r²SCAN predicts that Ga2Al4AsBi5 (#156) (under biaxial strain of +1% in the (11-20) plane) has an energy relative to the unstrained cell of 1.555 meV/atom and a mean in-plane stress, positive in tension of 0.915 GPa.
HSE03 gives Hf4GaO8 (#216) (ε_biax = -1.5% in the (001) plane, all other strains zero) a calculated band gap of 0.0 eV.
mBEEF gives RaAg2SiS4 (#23) (keeping the RaAg2SiSe4 lattice) a hole mass (harmonic mean over directions) of 0.592 m_e.
DSH gives GeClBr (C2/m) (at 2 GPa) a calculated band gap of 3.6 eV.